DFT results

CSe2 in Cmce, at 3 GPa by HSE06+D3 -> enthalpy relative to the P42/mnm structure -34.83 meV/atom
Co6NbNi3Ti2 in R3m, (11-20) biaxial strain, ε = +1% by MS-PBEl -> density of states within about 0.4 eV of the Fermi level 0.880 states/eV per atom
Pd8Ta in I4/mmm by SevenNet-0 (machine-learned potential) -> volume 15.6 Å³ per atom
Pb3Mg2Se5 in R-3m, on the lattice of Pb3Cd2Se5 by r²SCAN -> mean distance to the nearest neighbour 2.959 Å, mean distance from the Mg site to its 6 nearest neighbours 2.858 Å